| formula | symmetry | theory | result |
|---|---|---|---|
| C2N2OSi4 | Pnma, orthorhombic | r2SCAN | density 2.98 g/cm³; energy above competing phases 101 meV/atom; cohesive energy 6.20 eV/atom |
| HoOBr | Pmmn | r2SCAN+rVV10 | density 6.23 g/cm³; energy above competing phases 88 meV/atom |
| Ca2Sc2O5 | C2/m | r2SCAN | density 3.46 g/cm³; energy above competing phases 48 meV/atom; cohesive energy 6.47 eV/atom |
| S5Sr2Y2 | P21/m, monoclinic | r2SCAN | density 3.68 g/cm³; cohesive energy 5.37 eV/atom |